MACE-MPA-0 (machine-learned potential) predicts that BaMnAs2O8 in C2/m has a wavenumber of the lowest-lying optical phonon at the Brillouin zone centre (negative if imaginary) of 57.61 cm^-1.

PET-MAD-S 1.6 (machine-learned potential) gives Ti10Zn8GaGe in I4/mmm a wavenumber of the lowest-lying optical phonon at the Brillouin zone centre (negative if imaginary) of 64.43 cm^-1.

PET-OMat-S (machine-learned potential) predicts that TaNbCo5Ni in P4/mmm has a wavenumber of the lowest-lying optical phonon at the Brillouin zone centre (negative if imaginary) of 132.8 cm^-1.

rVV10 predicts that C10H2CuF12O4 in P-1 (at 4 GPa) has a wavenumber of the lowest-lying optical phonon at the Brillouin zone centre (negative if imaginary) of 49.12 cm^-1.

PBEsol gives Y4OTe5 in C2/m a wavenumber of the lowest-lying optical phonon at the Brillouin zone centre (negative if imaginary) of -99.46 cm^-1.

PBEsol predicts that ordered Ba0.5Sr0.5Cd in R3m has a wavenumber of the lowest-lying optical phonon at the Brillouin zone centre (negative if imaginary) of 64.13 cm^-1.

PET-OMAD-S (machine-learned potential) gives GeSn11 in P31m a wavenumber of the lowest-lying optical phonon at the Brillouin zone centre (negative if imaginary) of 25.29 cm^-1.

SevenNet-0+D3(BJ) (machine-learned potential) predicts that HfZrN2O in I4mm has a wavenumber of the lowest-lying optical phonon at the Brillouin zone centre (negative if imaginary) of 131.6 cm^-1.

vdW-DF2 predicts that BePb3S4 in P-43m has a wavenumber of the lowest-lying optical phonon at the Brillouin zone centre (negative if imaginary) of 34.09 cm^-1.

EAM (force field) gives Co2PtNi8 in C2/m a wavenumber of the lowest-lying optical phonon at the Brillouin zone centre (negative if imaginary) of 105.8 cm^-1.

LDA gives Sn2TiSSe5 in P3m1 a wavenumber of the lowest-lying optical phonon at the Brillouin zone centre (negative if imaginary) of 20.05 cm^-1.

PET-OMat-S (machine-learned potential) predicts that LaPdIn2Si in I4mm has a wavenumber of the lowest-lying optical phonon at the Brillouin zone centre (negative if imaginary) of 72.19 cm^-1.

PBEsol gives Cu4SnSb in P4mm a wavenumber of the lowest-lying optical phonon at the Brillouin zone centre (negative if imaginary) of 79.14 cm^-1.

MACE-MPA-0 (machine-learned potential) gives HfFeAl5 in P4/mmm a wavenumber of the lowest-lying optical phonon at the Brillouin zone centre (negative if imaginary) of 154.5 cm^-1.

PBEsol gives Ga3AlBAs5 in R3m a wavenumber of the lowest-lying optical phonon at the Brillouin zone centre (negative if imaginary) of 45.24 cm^-1.

PET-OMat-S (machine-learned potential) gives TiRuPd2Si5 in P3m1 a wavenumber of the lowest-lying optical phonon at the Brillouin zone centre (negative if imaginary) of 65.46 cm^-1.

MACE-MPA-0 (machine-learned potential) gives FeAlO4 in P21/c (remark: not the ground state) a wavenumber of the lowest-lying optical phonon at the Brillouin zone centre (negative if imaginary) of 124.2 cm^-1.

PBEsol gives CdAl2O4 in R3m a wavenumber of the lowest-lying optical phonon at the Brillouin zone centre (negative if imaginary) of 42.92 cm^-1, an orientationally averaged electronic relative permittivity εr,∞ of 3.806, a n_avg (long-wavelength limit, mean over directions) of 1.951 and a birefringence (ne − no) of 0.039.

rVV10 predicts that C8H6I4 in P-1 (at 1.5 GPa) has a wavenumber of the lowest-lying optical phonon at the Brillouin zone centre (negative if imaginary) of 31.30 cm^-1.

PET-OMat-S (machine-learned potential) gives Ta7Ge in I4/mmm a wavenumber of the lowest-lying optical phonon at the Brillouin zone centre (negative if imaginary) of 60.75 cm^-1.

r²SCAN gives ordered Hf0.5Zr0.5 in P-6m2 ((0001) in-plane biaxial strain of +3%) a wavenumber of the lowest-lying optical phonon at the Brillouin zone centre (negative if imaginary) of 98.82 cm^-1.

PET-OMAD-S+D3(BJ) (machine-learned potential) gives C14H24Pb2 in C2/m a wavenumber of the lowest-lying optical phonon at the Brillouin zone centre (negative if imaginary) of -30.31 cm^-1.

MACE-MPA-0 (machine-learned potential) gives Hg2Zn2STe3 in Pmmm a wavenumber of the lowest-lying optical phonon at the Brillouin zone centre (negative if imaginary) of -72.82 cm^-1.

PBEsol predicts that MnPd11 in Immm (remark: not the ground state) has a wavenumber of the lowest-lying optical phonon at the Brillouin zone centre (negative if imaginary) of 87.70 cm^-1.